Calculated properties

[GGA-PBEsol] single adatom of Co on Ru(0001) with one quarter of its top-layer sites taken by Bi (remark: the adatom is metastable, as it's lower once it enters or rearranges the surface; the clean slab's structure differs between functionals; the added element's arrangement is assumed): energy change on exchange with a surface atom = -2.331 eV
[r2SCAN+rVV10] isolated Pt adatom on Al(111) under 1.5% biaxial tensile strain (remark: the adatom is metastable, as it's lower once it enters or rearranges the surface): energy change on exchange with a surface atom = -0.908 eV
[GGA-PBEsol] Pt adatom on Pd(100): energy change on exchange with a surface atom = -0.447 eV
[r2SCAN+rVV10] Na adatom on Au(100): energy change on exchange with a surface atom = 0.574 eV